| Formula | Symmetry | System | Functional | Result |
|---|---|---|---|---|
| V3BO6 | Pnma, #62 | (011)-oriented surface | DFT (r2SCAN) | workfunction 4.04 eV |
| Pr2Pt4Al3 | Cmce | - | linear response in r2SCAN | electron-phonon coupling constant λ 0.58 |